B20 rhodium silicide, arsenic-on-silicon substitution (AsSi), substitution level 1/16 by GGA-PBE -> lattice constant a 4.733 Å, mean distance from the doped site to its 7 nearest neighbours 2.567 Å, change in volume per atom 0.923 %
rock-salt YSb [Fm-3m], Se substituting for Sb, 1 in 16 by GGA-PBEsol -> lattice constant a 6.098 Å, mean distance from the doped site to its 6 nearest neighbours 3.013 Å, change in volume per atom -1.093 %
rhombohedral C3 Ta4 [R3m, no. 160] by GGA-PBE -> lattice constant a 3.131 Å, lattice constant c 30.76 Å
trigonal C1 Mo1 N1 Ta1 [P3m1, no. 156] by GGA-PBE -> lattice constant a 2.948 Å, lattice constant c 11.48 Å
monoclinic Ge1 N4 Sn2 [Pm, no. 6] by GGA-PBE -> lattice constant a 8.575 Å, lattice constant b 3.342 Å, lattice constant c 8.615 Å
InGaNSb [R3m] by GGA-PBEsol -> lattice constant a 3.879 Å, lattice constant c 19.74 Å, density 6.203 g/cm³, mean distance to the nearest neighbour 2.182 Å, shortest distance between two atoms 1.929 Å
lithium fluoride by GGA-PBEsol -> lattice constant a 4.006 Å [experimental value: a = 4.02 Å (sodium chloride structure, 298 K)]
rhombohedral Cd4 Se1 Te3 [R3m, no. 160], indium-on-cadmium substitution (InCd) (site 1 of 4), doped with 6.25% indium by GGA-PBEsol -> lattice constant a 4.541 Å, lattice constant c 44.42 Å, mean distance from the doped site to its 4 nearest neighbours 2.803 Å, change in volume per atom 1.161 %
B20 cobalt monosilicide [P2_13, no. 198], iron-on-cobalt substitution (FeCo), substitution level 1/16 by GGA-PBE -> lattice constant a 4.431 Å, mean distance from the doped site to its 13 nearest neighbours 2.536 Å, change in volume per atom 0.146 %
Sn2S2SeTe [P3m1], under -2% of biaxial strain in the (0001) plane (on the ordered crystal's own axes) by PBE+D3(BJ) -> lattice constant a 3.715 Å, lattice constant c 12.37 Å
hexagonal Nb1 Se4 W1 [P-6m2, no. 187], chlorine-on-selenium substitution (ClSe) (next to 3 W), doped with 25% chlorine by PBE+D3(BJ) -> lattice constant a 3.315 Å, lattice constant c 12.57 Å, mean distance from the doped site to its 3 nearest neighbours 2.571 Å, change in volume per atom -2.643 %
rhombohedral Li2 Mo1 O6 Zr1 [R3, no. 146], magnesium-on-lithium substitution (MgLi) (3-fold site), substitution level 1/8 by GGA-PBE -> lattice constant a 5.222 Å, lattice constant c 14.09 Å, mean distance from the doped site to its 3 nearest neighbours 2.023 Å, change in volume per atom 0.421 %
tetragonal Be1 Cd1 P4 Sn2 [I-4, no. 82], indium-on-tin substitution (InSn) (site 1 of 2), substitution level 1/8 by r2SCAN meta-GGA -> lattice constant a 5.605 Å, lattice constant c 11.47 Å, mean distance from the doped site to its 4 nearest neighbours 2.538 Å, change in volume per atom -0.145 %
gamma-InSe [R3m], Ga substituting for In (site 1 of 2), 1 in 14 by PBE+D3(BJ) -> lattice constant a 4.002 Å, lattice constant c 24.92 Å, mean distance from the doped site to its 4 nearest neighbours 2.531 Å, change in volume per atom -1.093 %
tetragonal Ni1 P4 Si3 [I-42m, no. 121], indium-on-silicon substitution (InSi) (site 2 of 2), substitution level 1/12 by r2SCAN meta-GGA -> lattice constant a 5.176 Å, lattice constant c 10.56 Å, mean distance from the doped site to its 4 nearest neighbours 2.472 Å, change in volume per atom 2.409 %
orthorhombic Al1 Ga1 N1 P1 [Pmm2, no. 25], oxygen-on-phosphorus substitution (OP), doped with 12.5% oxygen by GGA-PBEsol -> lattice constant a 3.293 Å, lattice constant b 3.470 Å, lattice constant c 5.133 Å, mean distance from the doped site to its 4 nearest neighbours 2.288 Å, change in volume per atom -2.698 %